Computed values

We ran MACE-MPA-0 (machine-learned potential) on neutral Sc<sub>i</sub> in Sc<sub>4</sub>O<sub>3</sub>S<sub>3</sub> in R32, No. 155 (vs. pure elements, 30 atoms/cell) and found that its ΔE<sub>f</sub> is -1.0 eV.
We ran WC on a neutral Ba vacancy in Ba2ZrTiO6 in Fm-3m (40-atom cell, from the pure elements) (remark: doubtful: it includes the strain energy of another functional's geometry) and found that its ΔE<sub>f</sub> is 8.8 eV.
We ran DFT-PBEsol on neutral Li<sub>i</sub> in Ba<sub>3</sub>AlNbO<sub>7</sub> in I4mm, No. 107 (vs. pure elements, 24 atoms/cell) and found that its ΔE<sub>f</sub> is 0.6 eV.
We ran DFT-PBE on neutral Si<sub>i</sub> in SiO<sub>2</sub> in I4/mcm, No. 140 (Si-rich limit, 24-atom supercell) (remark: doubtful: it includes the strain energy of another functional's geometry) and found that its ΔE<sub>f</sub> is 4.2 eV.
We ran GFN1-xTB (tight binding) on neutral V<sub>Sn</sub> (site 1 of 2) in Sn in P6<sub>3</sub>/mmc, No. 194 (vs. pure elements, 32 atoms/cell) and found that its ΔE<sub>f</sub> is 1.6 eV.
When neutral Cu<sub>i</sub> in w-InN (N-rich limit, 36-atom supercell) is calculated with MACE-MPA-0 (machine-learned potential), the ΔE<sub>f</sub> is 2.7 eV.
When neutral Ga<sub>i</sub> in GaAlP<sub>2</sub> in P-4m2, No. 115 (vs. pure elements, 32 atoms/cell) is calculated with PBE+D3, the ΔE<sub>f</sub> is 3.5 eV.
We ran MACE-MPA-0 (machine-learned potential) on neutral V<sub>Sn</sub> (site 1 of 2) in SnSi<sub>4</sub> in Cm, No. 8 (Si-rich limit, 30-atom supercell) and found that its ΔE<sub>f</sub> is 2.6 eV.
We ran MACE-MPA-0 (machine-learned potential) on neutral Ti<sub>Br</sub> in TiBrCl in P4/nmm, No. 129 (vs. pure elements, 24 atoms/cell) and found that its ΔE<sub>f</sub> is 2.3 eV.
When a neutral O vacancy in Cu2O in Pn-3m (24-atom cell, O-rich) is calculated with DFT-PBE (remark: doubtful: it includes the strain energy of another functional's geometry), the ΔE<sub>f</sub> is 1.0 eV.
We ran PBEsol+D3(BJ) on neutral Ge<sub>Si</sub> (site 1 of 2) in SnGeSi<sub>2</sub>O<sub>8</sub> in Cmm2, No. 35 (vs. pure elements, 24 atoms/cell) (remark: doubtful: it includes the strain energy of another functional's geometry) and found that its ΔE<sub>f</sub> is 2.7 eV.
We ran PBE+D3(BJ) on neutral Cu<sub>i</sub> in beta-Sn<sub>3</sub>N<sub>4</sub> (N-rich limit, 28-atom supercell) (remark: doubtful: it includes the strain energy of another functional's geometry) and found that its ΔE<sub>f</sub> is 1.1 eV.